First-principles data

CdGeN2 in I-42d by DFT-HSE06 => volumetric mass density 6.787 g/cc, mean NN distance 1.962 Å, cell length a 4.909 Å, c lattice constant 8.651 Å, mean separation ⟨d⟩ between germanium and its 4 closest neighbors 1.860 Å
AlGa2InO4 in R-3m, 1 + 1 superlattice by DFT-r2SCAN => theoretical energy gap 0.00 eV
Ti2TaNbBi2 in P4mm, 1 + 1 superlattice by SevenNet-0 (machine-learned potential) => θ_D^el 226.9 K
Ca2ZrSiO6 in P4/mmm, 1 + 1 superlattice by vdW-DF3-opt1 (remark: doubtful) => hole effective mass (harmonic mean over directions) 1.249 m_0
Sr2Cu2AlGaN2 in P21/m, 2 + 2 superlattice by PET-MAD-S 1.6 (machine-learned potential) => ΔE_f -0.57 eV/atom
Bi2Cl2O4PbSn in Amm2 by LAK => electron effective mass m* 0.40 m_0
Ga2TeSe, sheet, two layers, turned 180°, Se over Te by rev-vdW-DF2 (remark: doubtful) => E_vac − E_CBM 4.15 eV
ordered GeSe0.5Te0.5 in Pm by LAK (remark: doubtful: it includes the strain energy of another functional's geometry) => ΔE_f 0.01 eV/atom
CuRh2W in I4/mmm by LDA (VWN) => theoretical energy gap 0.00 eV
Al2LaO6Y in P4/mmm, 2 + 2 superlattice by DFT-PBEsol => electron effective mass m* 0.50 m_0
anti-CdI2-type tantalum hemicarbide by DFT-HSE06 => ΔE_f -0.79 eV/atom; vs expt.: formation enthalpy = -51 kcal/mol (298 K)
AlY2Zn in P4/mmm by PBEsol+SOC => near-Fermi-level density of states (DOS, window half-width ≈ 0.4 eV) 0.646 states/eV per atom
ordered Si0.5Ge0.5O2 in I-4, 1 + 1 superlattice by LAK (remark: doubtful) => hole effective mass (harmonic mean over directions) 5.418 m_0
AuCoCuNi2 in Pmn21, 2 + 2 superlattice by DFT-r2SCAN (remark: doubtful) => volume 12.3 Å³/atom
Hf3Zr3N2 in R32, 1 + 1 superlattice by WC => near-Fermi-level density of states (DOS, window half-width ≈ 0.4 eV) 0.735 states/eV per atom
CaMg2S3 in P-3m1 by DFT (LDA) (remark: doubtful: it includes the strain energy of another functional's geometry) => ΔE_f -1.91 eV/atom